Compound & Symmetry & Method & Remark & E_form [eV/atom] & measured \\
\hline
KLiHgF6 & P312 & r2SCAN & - & -1.9 & - \\
ordered In0.5Ga0.5P0.25Sb0.75 & Amm2, orthorhombic & LDA & doubtful: it includes the strain energy of another functional's geometry & -0.1 & - \\
Y3Cu4Si3Ge & Imm2, orthorhombic & SevenNet-0 (machine-learned potential) & - & -0.7 & - \\
chalcopyrite ZnGeSb2 & - & rSCAN & doubtful: it includes the strain energy of another functional's geometry & -0.1 & - \\
Ca3Ga2Ge2 & Immm, orthorhombic & MACE-MPA-0 (machine-learned potential) & - & -0.6 & - \\
Fr2NbSeBr5 & I4mm & r2SCAN & - & -1.6 & - \\
Mg2Zn6SeSTe6 & Cm & N12 & - & -0.6 & - \\
Ir5RhSn8 & P1, triclinic & SevenNet-0 (machine-learned potential) & - & -0.3 & - \\
MnRh3Pt & P21/m, monoclinic & PBEsol & not the ground state & -0.1 & - \\
ordered Mg2AgIn0.5Ga0.5S4 & Amm2, orthorhombic & PBEsol & - & -0.9 & - \\
SrAu6Si & R-3m, rhombohedral & r2SCAN & - & -0.3 & - \\
La2Te3 & Fddd, orthorhombic & r2SCAN & - & -1.8 & La2Te3 (I-43d): formation enthalpy -187.5 kcal/mol (298 K) \\
Mg6Se2STe3 & P31m, trigonal & HSE06 & - & -1.2 & - \\
Cu8Si & I4/mmm, tetragonal & r2SCAN & - & 0.0 & - \\
ScNb2B4 & Immm, orthorhombic & optB88-vdW & doubtful: it includes the strain energy of another functional's geometry & -0.8 & - \\
TaMo6 & R-3m, rhombohedral & PBEsol & - & -0.1 & - \\